According to DFT (r2SCAN), a Ga atom (bonded to 4 O; 2.98 Å from the defect) at an O vacancy (charge +2; the missing O was bonded to 3 In and 1 Zn; nearest metals In at 2.1 Å, Zn at 2.2 Å, In at 2.4 Å, In at 2.9 Å and Ga at 3.0 Å) in InGaZnO₄ (amorphous) (remark: such values missed their lab check; a learned potential made the glass) has a ⁷¹Ga quadrupole coupling constant (C_Q) of -14.4 MHz and a ηQ of 0.50.

According to DFT (r2SCAN), a Ga atom (bonded to 6 O; to 5 O without the defect; 3.77 Å from the defect) at an O vacancy holding one H (charge +1; as H on metal; the missing O was bonded to 3 Ga; nearest metals Ga at 1.9 Å, Ga at 2.2 Å, Ga at 2.3 Å, Ga at 3.3 Å and Ga at 3.7 Å) in amorphous Ga2O3 (remark: such values missed their lab check; a learned potential made the glass) has a ⁷¹Ga quadrupole coupling constant (C_Q) of 28.1 MHz and a ηQ of 0.11.